Q: What does transition-state theory on r2SCAN+rVV10 give for tris(acetylacetonato)ruthenium adsorbed on β-Si3N4(0001) surface with OH and NH densities of 6.0 and 6.0 nm⁻², respectively (supercell area 1.50 nm², p_gas = 10 Pa) (remark: not checked against measurements; a lower, reacted state exists; the slab has a lower form)?
A: The common logarithm of the fraction of sites occupied by the intact molecule at equilibrium at 250 °C, disregarding reactions is -7.3.

Task: estimate the RPBE//rev-vdW-DF2 result for cyclo[CCH2CHCHCHCHCH2CH]* to cyclo[CCH2CHCHCHCHCHCH]* + H* over Al-terminated θ-CuAl2(001).
Answer: forward activation barrier from the adsorbed reactant 1.37 eV

Task: estimate the LDA result for tetragonal (P42/nmc) ZrO2 doped with 6.25 at.% Ge (cation basis) (epitaxially strained to the (111) plane of the polar phase at +3% biaxial strain, in its own lowest-energy orientation, single Zr30Ge2O64 SQS) (remark: the same calculation in r2SCAN+rVV10 missed its lab check; the tetragonal cell is distorted, and is tetragonal only on average).
Answer: mean static k value at fixed strain 39.2, static κ normal to the film at fixed strain, fourfold axis about 55° off the film normal 35.3, lowest eigenvalue of the clamped static dielectric tensor 21.8, intermediate principal value of the clamped static dielectric tensor 36.7 and largest eigenvalue of the static dielectric tensor at fixed strain 59.1

Task: estimate the PBEsol result for cubic In3La in Pm-3m (geometry optimized at the r²SCAN level).
Answer: Sharvin conductance per unit area through the (001) plane 0.600 ×10¹⁵ S/m², Sharvin conductance per unit area through the (110) plane 0.603 ×10¹⁵ S/m² and Sharvin conductance per unit area through the (111) plane 0.591 ×10¹⁵ S/m²